Simulation summary

We ran r2SCAN on B1 ZrC (at 6 GPa) and found that its electronic density of states near the Fermi level (within about 0.2 eV) is 0.133 states/eV per atom, its direction-averaged Drude plasma frequency is 3.217 eV and its (ρλ)_avg over directions is 33.11 10⁻¹⁶ Ω m². When rock-salt ScS in Fm-3m (at 8 GPa) is calculated with LDA, the electronic density of states near the Fermi level (within about 0.2 eV) is 0.441 states/eV per atom and the average band velocity magnitude at E_F is 8.313 10⁵ m/s. When hexagonal TaB2 (at 8 GPa) is calculated with PBEsol, the electronic density of states near the Fermi level (within about 0.2 eV) is 0.310 states/eV per atom, the average band velocity magnitude at E_F is 9.162 10⁵ m/s, the direction-averaged Drude plasma frequency is 9.441 eV, the intraband plasma frequency ω_p (E ∥ ab) is 9.301 eV, the Drude plasma energy ħω_p along the c axis is 9.716 eV and the (ρλ)_avg over directions is 5.563 10⁻¹⁶ Ω m². When AgAl in P3m1, trigonal is calculated with optB86b-vdW, the electronic density of states near the Fermi level (within about 0.2 eV) is 0.266 states/eV per atom and the average band velocity magnitude at E_F is 8.806 10⁵ m/s.